First-principles data

At the r²SCAN+D3(BJ) level, Zr2HfS3Se3 in R3, no. 146 shows a lattice constant a of 6.429 Å, a lattice constant c of 18.06 Å, a density of 5.350 g/cm³, a mean distance to the nearest neighbour of 2.583 Å, a shortest distance from Se to its first shell of neighbours of 2.666 Å and a longest distance from Se to its first shell of neighbours of 2.691 Å.
At the r2SCAN level, RbGaHf2O6 in P4/mmm (at 10 GPa) shows a lattice constant a of 5.857 Å, a lattice constant c of 3.974 Å, a density of 7.408 g/cm³, a mean distance to the nearest neighbour of 2.035 Å, a shortest distance from Ga to its first shell of neighbours of 1.895 Å and a longest distance from Ga to its first shell of neighbours of 1.895 Å.
According to r2SCAN, ordered Hf0.5Zr0.5B2 in P6/mmm, no. 191 has a lattice constant a of 3.151 Å, a lattice constant c of 7.034 Å, a density of 8.591 g/cm³, a mean distance to the nearest neighbour of 2.056 Å, a shortest distance from B to its first shell of neighbours of 1.819 Å and a longest distance from B to its first shell of neighbours of 1.819 Å.
At the r2SCAN level, Ba3BiO in Pm-3m (-1% biaxial strain in the (111) plane) shows a lattice constant a of 5.421 Å, a density of 6.640 g/cm³, a mean distance to the nearest neighbour of 2.931 Å, a shortest distance from O to its first shell of neighbours of 2.711 Å, a longest distance from O to its first shell of neighbours of 2.711 Å and a strain normal to the (111) plane of 0.754 %.
According to r2SCAN, TaScSr2O6 in P4/mmm, no. 123 has a lattice constant a of 4.045 Å, a lattice constant c of 8.174 Å, a density of 6.173 g/cm³, a mean distance to the nearest neighbour of 2.136 Å, a shortest distance from Ta to its first shell of neighbours of 1.941 Å and a longest distance from Ta to its first shell of neighbours of 2.022 Å.
According to r2SCAN, MoZrSi in Pnma, no. 62 has a lattice constant a of 6.988 Å, a lattice constant b of 3.525 Å, a lattice constant c of 8.219 Å, a density of 7.062 g/cm³, a mean distance to the nearest neighbour of 2.599 Å and a shortest distance from Zr to its first shell of neighbours of 2.750 Å.
At the PBEsol level, CuMnTi4 in P4/mmm, no. 123 shows a lattice constant a of 2.949 Å, a lattice constant c of 9.942 Å, a density of 5.954 g/cm³ and a mean distance to the nearest neighbour of 2.603 Å.
At the HSE06 level, BiAlMg2O6 in R3, no. 146 (+1.6% biaxial strain in the (0001) plane) shows a lattice constant a of 5.228 Å, a lattice constant c of 13.61 Å, a density of 5.886 g/cm³, a mean distance to the nearest neighbour of 1.982 Å, a shortest distance from Mg to its first shell of neighbours of 2.042 Å and a longest distance from Mg to its first shell of neighbours of 2.183 Å.
According to r2SCAN, WUN4 in P4/mmm, no. 123 has a lattice constant a of 3.596 Å, a lattice constant c of 5.064 Å, a density of 12.12 g/cm³, a mean distance to the nearest neighbour of 2.174 Å, a shortest distance from N to its first shell of neighbours of 2.162 Å and a longest distance from N to its first shell of neighbours of 2.664 Å.
At the r2SCAN level, ZnV2Se4 in C2/m (+1% biaxial strain in the (001) plane) shows a lattice constant a of 13.84 Å, a lattice constant b of 3.486 Å, a lattice constant c of 6.105 Å, a density of 6.097 g/cm³, a mean distance to the nearest neighbour of 2.505 Å and a shortest distance from Se to its first shell of neighbours of 2.454 Å.
At the r²SCAN+rVV10 level, MoSeTe in Cm, no. 8 (-0.5% biaxial strain in the (100) plane) shows a lattice constant a of 28.14 Å, a lattice constant b of 3.407 Å, a lattice constant c of 5.896 Å, a density of 7.248 g/cm³, a mean distance to the nearest neighbour of 2.594 Å and a shortest distance from Te to its first shell of neighbours of 2.702 Å.
According to r2SCAN, ordered InSb0.2As0.8 in I4/mmm, no. 139 (at 1 GPa) has a lattice constant a of 4.064 Å, a lattice constant c of 28.75 Å, a density of 6.965 g/cm³, a mean distance to the nearest neighbour of 2.814 Å, a shortest distance from Sb to its first shell of neighbours of 2.873 Å and a longest distance from Sb to its first shell of neighbours of 3.019 Å.